Computed values

| Crystal | Symmetry | System | Method | Remark | Result |
|---|---|---|---|---|---|
| biaxially strained (−3.0%) clean Si(001)-(2×1) | - | reaction Ga (second layer) + Si (top layer) → Ga (top layer) + Si (second layer) (direct exchange between the top two layers; the two bonded atoms swap places directly, with no adatom or vacancy to help), lateral cell area of 2.22 nm² | r2SCAN+rVV10 | not checked against measurements; the reference surface relaxed to a lower form | activation barrier 0.99 eV |
| CH3CH2OH* dissociation to CH2CH2OH* + H* on Cl/Mo(110) with 8.9 Cl atoms/nm² | - | lateral cell area: 1.12 nm² | r2SCAN+rVV10//rev-vdW-DF2 | not checked against measurements; the layer rearranges into a higher form than its reference, and a lower one may exist | reaction energy (each species adsorbed separately) 0.93 eV |
| amorphous indium-zinc oxide (1:2 In:Zn) | - | Zn atom (bonded to 4 O at 1.98 to 2.02 Å), pristine, quenched model 3 | HSE06 on r2SCAN geometries | such values missed their lab check; a learned potential made the glass | quadrupole coupling C_Q of ⁶⁷Zn 42.8 MHz |
| α-cristobalite SiO2(101) slab with 4.9 single Si–OH groups per square nanometer of surface | - | reaction O-H* + SnMe4 → O-SnMe3* + CH4 (first ligand exchange), lateral cell size 1.63 nm² | transition-state theory on r2SCAN+rVV10 | this method missed its lab check on barriers | log10 of the rate constant of crossing the barrier in s⁻¹ (from the adsorbed state, 100 °C) -1.9; log10 of the rate constant of crossing the barrier in s⁻¹ (from the adsorbed state, 200 °C) 0.9; log10 of the rate constant of crossing the barrier in s⁻¹ (from the adsorbed state, 300 °C) 2.8; log10 of the rate constant of crossing the barrier in s⁻¹ (from the adsorbed state, 400 °C) 4.1 |
| aqueous [Cu(C6H5O)(H2O)2] | - | T-shaped, singlet, ligand bound by 1 phenolic O; ligand, in any protonation state: phenolate | B3LYP-D4/C-PCM with 12 explicit outer waters | - | mean bond length from Cu to the ligand's phenolic O 1.907 Å; mean bond length from Cu to water 2.183 Å; number of hydrogen bonds donated to the outer waters 4; number of hydrogen bonds accepted from the outer waters 4 |
| rutile SnO2 | P42/mnm | Au on Sn's site, charge -1, spin 1, about D2h symmetry, nucleus: O with 2 Sn at 2.02 Å and 1 Au at 2.16 Å, 2.16 Å from the atom with the most spin, mean of 4 alike | HSE | the ground state is unsure | net p spin on the atom (in its PAW sphere) 0.128 electrons |
| interstitial O atom beneath the Pt(111) surface | - | most favorable subsurface site in the 2.15–4.3 Å depth range for the most weakly adsorbed atom at a coverage of 4.2 O atoms per nm² (2 per supercell), the rest left on the surface | rev-vdW-DF2 | - | height of O above the clean surface's top atoms -3.78 Å; distance from O to the nearest Pt 2.01 Å; distance from O to the nearest other O of the layer 5.36 Å; Bader charge of O -0.72 e |
| free film of body-centred tetragonal (P42/mnm) ZnO | - | chemical potential of water -1.5 eV, referenced to the energy of a free H2O molecule at 0 K, from bulk and surface energies alone | one-shot HSE06 on r2SCAN+rVV10 orbitals and geometries | the same calculation in r2SCAN+rVV10 missed its lab check | thickness below which it is more stable than the wurtzite (P63mc) phase (at that phase's density) 2.0 nm |
| SiH2OCH3* → CH3O* + SiH2* on the Si-terminated HfSi(210) surface (b < c < a) | - | - | RPBE//rev-vdW-DF2 | not checked against measurements | reaction energy (each species adsorbed separately) -0.29 eV |
| Ti on Hf's site in a stack of monoclinic HfO2(010) between Mo(110) electrodes | - | 2.6 Å from the electrode's outer plane at interface 1, at a site bonded to 1 Mo + 5 O, 9.4×10¹³ per cm² | r²SCAN | one site in one model; not checked against measurements | formation energy at the electrode's Fermi level (against hcp Ti and hcp Hf) 0.85 eV |
| a parallel bilayer of GaSe midway between AbbA BccB and AbbA CaaC stacking | - | at -2% biaxial strain, sites lettered from the bottom, anions in capitals | DFT-LDA | not checked against measurements | energy relative to AbbA BccB stacking 12.55 meV per unit cell; interlayer spacing between the facing atomic planes 3.274 Å |
| germanium (Ge) | - | Ga_Ge–N_Ge pair, at the measured lattice, charge 0, atom: Ge with 1 N at 2.08 Å and 3 Ge at 2.50 to 2.52 Å, 2.1 Å from the defect | r²SCAN | - | Bader charge of Ge (ground state) 0.39 e; change in the Bader charge of Ge (from the perfect crystal) 0.39 e |
| monoclinic HfO2(-111), initially bare, with O replaced by S at 6.9 per nm² | - | recoil ejection of Hf from the surface, kick along the outward normal to the Hf atom, which has 5 Hf-S bonds to the surface and lies 1.21 Å below the highest atom, 1.31 nm² cell at 0 K, one trajectory after a recoil of 16.09 eV, the departing fragment being the kicked atoms with any ligands that hung on them, less any that have broken away | r2SCAN molecular dynamics | - | force pulling the departing fragment back (at 109.37 fs) 3.77 eV/Å; force pulling the departing fragment back (at 133.37 fs) 6.84 eV/Å; force pulling the departing fragment back (at 232.68 fs) -1.99 eV/Å |
| single CuInP2S6-type layer of CuYP2S6 | - | relaxed from a polar start, dipole up | r²SCAN | the same calculation in r2SCAN+rVV10 missed its lab check; another form is lower than the polar one | height of the mobile cation above the layer's middle 1.306 Å |
| HfN | Fm-3m | V on Hf's site | RPBE on r2SCAN geometries | not checked against measurements | solution energy (against bulk V and bulk Hf) 1.38 eV |
| amorphous In-Ga-Zn oxide (In:Ga:Zn = 5:1:6) | - | O atom (bonded to 1 In, 1 Ga and 2 Zn; 2.96 Å from the defect) at interstitial H (charge +1; as a hydroxyl; nearest metals In at 2.4 Å, Zn at 2.5 Å, In at 2.6 Å, In at 2.7 Å and In at 3.0 Å) | LAK on r2SCAN geometries | such values missed their lab check; a learned potential made the glass | quadrupole coupling C_Q of ¹⁷O -1.92 MHz |
| the transition state of the gas-phase protolysis SiCl4 + CH3CH2OH → SiCl3OCH2CH3 + HCl | - | singlet path | ωB97X-D3(BJ) | - | H-Cl distance (forming bond) 1.68 Å; H-Cl Mayer bond order (forming bond) 0.40 |
| single interstitial Mo atom in a-CaMgSi2O6 | - | charge state +4, ground-state site in each structural model, averaged over models | r²SCAN | a learned potential made the glass | Bader charge of Mo 2.31 e; net spin moment 2 μB |
| Ti on Si's site near the interface of pseudomorphic Si0.75Ge0.25 on Si(001) | - | d = 2.1 Å from interface 1 into Si0.75Ge0.25, NN: 4 Si | r²SCAN | one site in one model; shallow levels aren't counted | stable charge with the Fermi level at the VBM of Si0.75Ge0.25 0.00 e; stable charge with the Fermi level at the CBM of Si0.75Ge0.25 -1 e |
| amorphous In-Ga-Zn oxide (In:Ga:Zn = 4:2:3) | - | O atom (neighbours Ga at 1.87 Å (which has 4 O), In at 2.13 Å (4 O), In at 2.28 Å (6 O), In at 2.40 Å (6 O); H at 2.15 Å; 2.15 Å from the defect) at an O vacancy with one H 2.2 Å away (charge -1; as H on metal; the missing O was bonded to 2 In and 2 Ga; the metals nearest to the vacant site are In at 1.5 Å, Zn at 1.7 Å, In at 2.3 Å, Ga at 2.8 Å and Ga at 3.7 Å) | HSE06 ΔSCF on r2SCAN geometries | not checked against measurements; a learned potential made the glass; metals trap two of the electrons, and in HSE06 such forms are almost never as stable as charge +1; without the cell's charged background, about 0.2 eV higher per unit of positive charge | core-level O 1s binding-energy shift (relative to its element's mean in the defect-free film) -0.19 eV |
| aluminum nitride (AlN) | - | Hf_Al–H_i pair, charge -1, C1 symmetry, local vibrational mode: the 3rd highest of 3 | PBEsol at r2SCAN's lattice | - | harmonic wavenumber 1234 cm-1 |
| single Hf atom on freestanding monolayer 1H-MoSe2 with one Mo and its six coordinating Se atoms removed | - | - | RPBE on r2SCAN+rVV10 geometries | not checked against measurements; the empty opening is metastable; a trap on the path costs more to leave; leaving the opening costs more | barrier to pass through the sheet from where it lands 0.29 eV |
| Cl-terminated Si(100)-(2×1), one Cl per dimer atom | - | etch step Cl(g) → Cl (on its neighbour Si), with none of the surface's bonds parted (the first reaction of Cl• near the Si-Si back bond of (*O)(*Si)(*SiCl)SiCl; O inserted in one of its back bonds), A = 1.18 nm² per surface cell | r2SCAN+rVV10 | its electronic state is in doubt; the etchant has already bound at the start; the path was followed in a higher electronic state; the saddle may be that of another motion | zero-point correction to the activation barrier (from the start of the path) -0.03 eV |
| NbSi2 | P6222 | Fe migration by the vacancy mechanism, on Nb's site, paired with a vacancy of Nb | optB86b-vdW on r2SCAN geometries | not checked against measurements; an upper bound; activation energies built on it missed their lab check | migration barrier (in all three dimensions) 4.70 eV; top of the highest hop in which the guest moves (above the lowest guest-vacancy pair) 4.27 eV |